Task: estimate the rev-vdW-DF2 result for the reaction of MoO2Br2(g) with 5 SiH4(g) to give MoSi2(s), SiBr2(g), 2 SiO(g) and 10 H2(g) (remark: this method missed its lab check, putting depositions too far uphill).
Answer: ΔE_elec of reaction 1.21 eV, ΔrG at 200 °C, pi = 1 bar for every gas -3.04 eV, ΔrG at 300 °C, pi = 1 bar for every gas -3.84 eV and ΔrG at 400 °C, pi = 1 bar for every gas -4.67 eV

Task: estimate the CCSD(T)//ωB97X-D3(BJ) result for the gas-phase dissociative ionization e⁻ + F2 → F⁺ + F + 2 e⁻ (parent molecule: fluorine).
Answer: thermochemical threshold at 0 K 18.85 eV